{"compound": "corundum (alumina)", "system": "Si-C pair (Si_Al–C_Al), charge -1, spin 1/2, about C1 symmetry, nucleus: O with 1 C at 1.43 Å and 3 Al at 1.92 to 2.07 Å, 1.43 Å from the atom with the most spin", "method": "r2SCAN on HSE06 geometries", "remark": "in a test radical the isotropic part was over 25% off the all-electron value", "¹⁷O A_iso [MHz]": -26.5, "anisotropic ¹⁷O hyperfine coupling constant b (A∥ = a + 2b) [MHz]": -11.1}
{"compound": "monoclinic HfO2", "space_group": "P21/c", "system": "Re on Hf's site, charge +2, spin 1/2, about C1 symmetry, nucleus: O with 1 Re at 1.86 Å and 2 Hf at 2.22 to 2.24 Å, 1.86 Å from the atom with the most spin", "method": "PBEsol on HSE06 geometries", "¹⁷O A_iso [MHz]": 1.55, "anisotropic ¹⁷O hyperfine coupling constant b (A∥ = a + 2b) [MHz]": -8.92, "¹⁷O quadrupolar coupling constant C_Q [MHz]": 4.08, "∫(ρ↑ − ρ↓) dV over the atom's Voronoi cell [electrons]": 0.046}
{"compound": "m-zirconia", "system": "Nb replacing Zr (Nb_Zr), charge 0, spin 1/2, about C1 symmetry, nucleus: O with 1 Nb at 2.00 Å and 2 Zr at 2.10 to 2.15 Å, 2.0 Å from the atom with the most spin", "method": "PBEsol on HSE06 geometries", "¹⁷O A_iso [MHz]": 4.14, "anisotropic ¹⁷O hyperfine coupling constant b (A∥ = a + 2b) [MHz]": -3.16, "∫(ρ↑ − ρ↓) dV over the atom's Voronoi cell [electrons]": 0.026}
{"compound": "HZO (HfZrO4)", "space_group": "Pc, no. 7", "system": "F-Al pair (F_O–Al_Hf), polar orthorhombic phase, Hf and Zr in alternate (001) planes, charge +1, spin 1/2, on the O site with 2 Hf and 1 Zr at a mean 2.11 Å, about C1 symmetry, nucleus: O with 1 Al at 1.88 Å and 2 Zr at 2.05 to 2.22 Å, 2.65 Å from the atom with the most spin", "method": "PBEsol on HSE06 geometries", "remark": "a lower, rearranged state exists", "¹⁷O A_iso [MHz]": -4.85, "anisotropic ¹⁷O hyperfine coupling constant b (A∥ = a + 2b) [MHz]": -10.1, "∫(ρ↑ − ρ↓) dV over the atom's Voronoi cell [electrons]": 0.064}